DFT results

Calculations on hexagonal Ga4Mg7 [P-6m2] with r2SCAN meta-GGA yield a R at λ = 450 nm of 75 %, a R at λ = 550 nm of 76 %, a R at λ = 633 nm of 72 % and a R at λ = 650 nm of 71 %. With r2SCAN meta-GGA, we obtain for monoclinic Ga2Ba2Ge2As [C2/m] a R at λ = 450 nm of 45 %, a R at λ = 550 nm of 48 %, a R at λ = 633 nm of 46 % and a R at λ = 650 nm of 45 %. Calculations on monoclinic La2SiBC [P21/m] with r2SCAN meta-GGA yield a R at λ = 450 nm of 35 %, a R at λ = 550 nm of 37 %, a R at λ = 633 nm of 41 % and a R at λ = 650 nm of 41 %. With r2SCAN meta-GGA, we obtain for tetragonal Sn8PdLa2 [P4/mmm] a R at λ = 450 nm of 63 %, a R at λ = 550 nm of 71 %, a R at λ = 633 nm of 71 % and a R at λ = 650 nm of 73 %. Calculations on tetragonal Sn2InMg2 [P4/mbm] with r2SCAN meta-GGA yield a R at λ = 450 nm of 71 %, a R at λ = 550 nm of 80 %, a R at λ = 633 nm of 82 % and a R at λ = 650 nm of 81 %. Calculations on Pd12AuIn3 [P4/mmm] with r2SCAN meta-GGA yield a R at λ = 450 nm of 56 %, a R at λ = 550 nm of 60 %, a R at λ = 633 nm of 62 % and a R at λ = 650 nm of 62 %. Calculations on Ir5AuZn6 [Immm] with r2SCAN meta-GGA yield a R at λ = 450 nm of 52 %, a R at λ = 550 nm of 53 %, a R at λ = 633 nm of 54 % and a R at λ = 650 nm of 53 %. Calculations on tetragonal Pt6FeMn [P4/mmm] with r2SCAN meta-GGA yield a R at λ = 450 nm of 59 %, a R at λ = 550 nm of 65 %, a R at λ = 633 nm of 67 % and a R at λ = 650 nm of 68 %. With r2SCAN meta-GGA, we obtain for SrMgZn2 [P63/mmc] a R at λ = 450 nm of 55 %, a R at λ = 550 nm of 56 %, a R at λ = 633 nm of 62 % and a R at λ = 650 nm of 62 %. With r2SCAN meta-GGA, we obtain for triclinic Mo2NbTa2Ti4 [P-1] a R at λ = 450 nm of 51 %, a R at λ = 550 nm of 51 %, a R at λ = 633 nm of 58 % and a R at λ = 650 nm of 60 %. With r2SCAN meta-GGA, we obtain for tetragonal InPtSi [P4/nmm] a R at λ = 450 nm of 45 %, a R at λ = 550 nm of 44 %, a R at λ = 633 nm of 50 % and a R at λ = 650 nm of 54 %. Calculations on tetragonal Pd2ErSi2 [I4/mmm] with r2SCAN meta-GGA yield a R at λ = 450 nm of 43 %, a R at λ = 550 nm of 52 %, a R at λ = 633 nm of 59 % and a R at λ = 650 nm of 59 %. Calculations on hexagonal Pt2CaSr [P-6m2] with r2SCAN meta-GGA yield a R at λ = 450 nm of 35 %, a R at λ = 550 nm of 27 %, a R at λ = 633 nm of 37 % and a R at λ = 650 nm of 40 %. With r2SCAN meta-GGA, we obtain for cubic Cu2ZrMg [Fm-3m] a R at λ = 450 nm of 46 %, a R at λ = 550 nm of 45 %, a R at λ = 633 nm of 46 % and a R at λ = 650 nm of 47 %. With r2SCAN meta-GGA, we obtain for orthorhombic Pd6SrSi6 [Ibam] a R at λ = 450 nm of 50 %, a R at λ = 550 nm of 51 %, a R at λ = 633 nm of 52 % and a R at λ = 650 nm of 52 %. Calculations on tetragonal Ir2CrMg [P4/mmm] with r2SCAN meta-GGA yield a R at λ = 450 nm of 58 %, a R at λ = 550 nm of 62 %, a R at λ = 633 nm of 62 % and a R at λ = 650 nm of 62 %.